Calculated properties

tetragonal Au3Pd4Sc(100) surface (I4/mmm, #139), 8.2-Å-thick slab | DFT (r2SCAN) | DOS within ~0.2 eV of EF: 0.234 states/eV per atom
In2Ga6Se7S (P3m1), As substituting for Se (site 3 of 7), 1 in 21 | HLE16 | largest local magnetic moment (spin contribution): 0.272 Bohr magnetons
monoclinic Rh6IrFe2(001) surface (C2/m, #12), 12.9-Å-thick slab | DFT (r2SCAN) | DOS within ~0.2 eV of EF: 1.179 states/eV per atom | DOS spin polarization near EF: 13.55 % | largest local magnetic moment (spin contribution): 3.418 Bohr magnetons
triclinic Ga6InP7 (P1, #1), neutral missing Ga atom (site 2 of 3), supercell size: 28 atoms | DD-r2SCANH (remark: doubtful) | net spin magnetic moment per cell: 1 Bohr magnetons
rhombohedral Nb3ZrMg4N8 (R-3m, #166), neutral missing N atom (next to 3 Mg and 3 Nb), 32-site supercell, all Δμ = 0 relative to the elemental phases | hybrid DFT (HSE06) (remark: doubtful: it includes the strain energy of another functional's geometry) | formation energy E_f: 2.70 eV
monoclinic YHOSe(010) surface (P21/m, #11), 5.9-Å-thick slab | hybrid DFT (HSE06) | electron affinity (EA): 2.05 eV
tetragonal Au4Fe(101) surface (I4/mmm, #139), 8.4-Å-thick slab | hybrid DFT (HSE06) | magnetic moment per atom: 0.69 Bohr magnetons per atom
orthorhombic Co2Rh3La2B4 (Fmmm, #69), neutral missing La atom, supercell size: 33 atoms | DFT (r2SCAN) | average outward displacement of the defect's nearest neighbors: -0.029 angstrom | largest displacement of a host atom: 0.450 angstrom
tetragonal Ti5Se4(101) surface (I4/m, #87), 12.9-Å-thick slab | MS-PBEl | calculated energy gap: 0.00 eV
monoclinic Zn5Hg3S4Te4 (Pm, #6), Te-site Sb (site 4 of 4), substitution level 1/8 | hybrid DFT (HSE06) | substitution energy E_sub: 1.74 eV
RbNbAsO5Cl (P4/nmm), (100) surface, 10.0 Å film | hybrid DFT (HSE06) | electron affinity (EA): 3.54 eV
orthorhombic W2CaB6 (Immm, #71) | hybrid DFT (HSE06) | DOS within ~0.4 eV of EF: 0.232 states/eV per atom
rhombohedral Cu2RhBa (R3m, #160), Ba-site Cs, substitution level 1/8 | DFT-PBEsol | substitution energy E_sub: 1.77 eV
cubic GaCoIrSc (F-43m, #216), Sc-site La, substitution level 1/8 | PET-OMat-S (machine-learned potential) | substitution energy E_sub: 2.36 eV
BaPbO3 (Imma), neutral Cu interstitial, 30-atom cell, from the pure elements | DFT-PBEsol | formation energy E_f: 1.52 eV
orthorhombic ZrPbO3 (Imma, #74), Pb-site Cu, substitution level 1/8 | DFT (r2SCAN) (remark: doubtful: the moment doesn't fit the electron count, so bands are partly filled on this k-mesh) | net spin magnetic moment per cell: 0.852 Bohr magnetons | largest local magnetic moment (spin contribution): 0.528 Bohr magnetons
monoclinic GeS2O8 (C2/m, #12) | DD-r2SCANH | calculated width of the largest electronic gap close to EF: 8.405 eV | calculated energy gap between occupied and unoccupied states: 8.405 eV
trigonal IrTiSc (P31m, #157), Ti-site Mn, substitution level 1/9 | hybrid DFT (HSE06) | DOS within ~0.4 eV of EF: 0.670 states/eV per atom | DOS spin polarization near EF: -1.39 % | net spin magnetic moment per cell: 0.347 Bohr magnetons | largest local magnetic moment (spin contribution): 4.278 Bohr magnetons
Ga2Se3 (C2/m) | r2SCAN+D3(BJ) (remark: doubtful) | me*: 0.18 m_e
Ag2SnTe3 (Cmc21) | DFT (r2SCAN) (remark: doubtful: the gap is so narrow that the bands may be inverted) | me*: 0.05 m_e
trigonal InAl2Si3C3N3 (P31m, #157) | DFT-PBEsol | mean high-frequency relative permittivity: 6.306 | direction-averaged n(0): 2.511
orthorhombic AlGaIn3Sb5(100) surface (Imm2, #44), 9.0-Å-thick slab | DFT-PBEsol | surface energy: 0.48 J/m²
rhombohedral Tl2ScKI6 (R3, #146), I-site Br (site 1 of 2), substitution level 1/18 | WC (remark: doubtful: it includes the strain energy of another functional's geometry) | substitution energy E_sub: -0.50 eV
Na2ScSbSe4 (P2/m) | DFT-PBEsol | Se–neighbour distance averaged over the 6 closest atoms: 2.890 angstrom
orthorhombic Rh5IrWV (Amm2, #38) | hybrid DFT (HSE06) | volume per atom: 13.6 Å^3/atom
tetragonal Ni4CoRh4(110) surface (I4/mmm, #139), 10.8-Å-thick slab | TM | WF: 5.04 eV
monoclinic Y6PSe3S2 (C2/m, #12) | DFT (r2SCAN) | minimum nearest-neighbour distance: 2.715 angstrom
monoclinic Na2HSI (P21/m, #11), S-site P, substitution level 1/8 | DFT (r2SCAN) | net spin magnetic moment per cell: 1 Bohr magnetons
hexagonal U3O8(10-10) surface, 5.9-Å-thick slab | hybrid DFT (HSE06) | magnetic moment per atom: 0.18 Bohr magnetons per atom
tetragonal Zn5NbHf4(101) surface (P4/mmm, #123), 13.0-Å-thick slab | optB88-vdW (remark: doubtful: it includes the strain energy of another functional's geometry) | surface energy: 1.91 J/m²
tetragonal CuTa(001) surface (P4/nmm, #129), 15.1-Å-thick slab | DFT (r2SCAN) | WF: 5.14 eV
tetragonal Al4IrYSi2 (P4/mmm, #123) | DFT (LDA) | DOS within ~0.4 eV of EF: 0.320 states/eV per atom